Computed values

Crystal  Space group  Method  Remark  Energy of formation [eV/atom]
MnSrF6  R-3m  r²SCAN  -  -3.34
Y8O3N  C222  r²SCAN  -  -1.90
ZrCuAl  P-6m2  PET-MAD-S 1.6 (machine-learned potential)  -  -0.41
Cu6SeS3Cl4  R3  MACE-MPA-0 (machine-learned potential)  -  -0.27
Al12RhIr3  Imm2  PET-MAD-S 1.6 (machine-learned potential)  -  -0.74
AgCu3Y4Se8  P3m1  HSE  -  -1.46
CrSb3Se6S2  C2/m  mBEEF  doubtful: it includes the strain energy of another functional's geometry  -0.26
Zn3SnSi2O9  C2  HSE  -  -2.02
Cr3Ti2Zr2N7  R3m  GGA-PBEsol  -  -1.27
Cu2Ag5  R-3m  r2SCAN+SOC  doubtful: it includes the strain energy of another functional's geometry  0.07
SnZr3N  Cmcm  HSE  doubtful: it includes the strain energy of another functional's geometry  -1.13
OsCs2Cl6  Fm-3m  DFT-LDA  doubtful: it includes the strain energy of another functional's geometry  -1.42